{"formula": "Ba₂AuN(112̄0) slab", "sg": "No. 160", "case": "7.9 Å thick film", "xc": "hybrid DFT (HSE06)", "calculated band gap [eV]": 1.4}